Computed values

| Crystal | Symmetry | Case | Theory | Result |
|---|---|---|---|---|
| rhombohedral VMoF6 | No. 148 | (10-10) slab, t_film = 4.5 Å | HISS | ionization potential 8.15 eV |
| monoclinic ScGa3Al3N7 | No. 8 | neutral V_Al defect (site 3 of 3), simulation box of 42 atoms | DFT-PBEsol | net spin magnetisation per cell 1 μ_B; maximum local spin moment 0.588 μ_B |